Computed values

[rev-vdW-DF2] H2 on Al/Ir-terminated IrAl(110) with 11.7 preadsorbed H atoms/nm², 1.02 nm² cell: internal H-H bond length of the adsorbate = 0.75 angstrom